Calculated properties

r2SCAN run on amorphous Ga-Zn oxide (Ga:Zn = 5:1), O atom (bonded to 3 Ga; 2.72 Å from the defect) at interstitial H (charge -1; as a hydroxyl; nearest metals Ga at 2.4 Å, Ga at 2.5 Å, Ga at 2.5 Å, Ga at 2.7 Å and Ga at 2.9 Å) (remark: such values missed their lab check; a learned potential made the glass; metals trap two of the electrons; includes a lasting rearrangement of the glass) finished: ¹⁷O NMR quadrupolar coupling parameter C_Q = 5.58 MHz, asymmetry parameter η of the electric field gradient tensor = 0.15
HSE06 on r²SCAN geometries run on amorphous indium gallium zinc oxide with an atomic ratio of In:Ga:Zn = 3:2:1, O atom (bonded to 3 In and 1 Ga; 3.08 Å from the defect) at an O vacancy (charge 0; the missing O was bonded to 3 In and 1 Ga; nearest metals Ga at 1.6 Å, In at 2.0 Å, In at 2.6 Å, In at 2.6 Å and In at 3.6 Å) (remark: such values missed their lab check; a learned potential made the glass) finished: ¹⁷O NMR quadrupolar coupling parameter C_Q = -2.39 MHz
LAK on r²SCAN geometries run on amorphous gallium zinc oxide with an atomic Ga:Zn ratio of 2:1, O atom (bonded to 2 Ga and 1 Zn at 1.83 to 2.01 Å) (the lower in coupling of 2 such), undefected host, quenched structure no. 8 (remark: such values missed their lab check; a learned potential made the glass) finished: ¹⁷O NMR quadrupolar coupling parameter C_Q = 4.62 MHz
LAK on r²SCAN geometries run on amorphous In-Ga oxide (In:Ga = 3:1), O atom (bonded to 3 In; 2.70 Å from the defect) at an O vacancy holding one H (charge -1; as H on metal; the missing O was bonded to 4 In; nearest metals In at 1.7 Å, In at 2.3 Å, In at 2.4 Å, In at 2.7 Å and In at 3.2 Å) (remark: such values missed their lab check; a learned potential made the glass; it may ionize in a larger cell; metals trap two of the electrons, and in HSE06 such forms are almost never as stable as charge +1) finished: ¹⁷O NMR quadrupolar coupling parameter C_Q = 4.19 MHz